Calculations on orthorhombic CsCaI3 [Pnma] with PBE0@PBE yield a calculated lowest direct bandgap of 5.458 eV. With DFT-PBE, we obtain for Sc4Se3Te3 [C2] (remark: doubtful: it includes the strain energy of another functional's geometry) an E_f of -1.3 eV per atom.